## half-Heusler BiCuMg (space group F-43m), r2SCAN structure
r2SCAN + SOC results
mean Fermi velocity v_F: 7.38 ×10⁵ m/s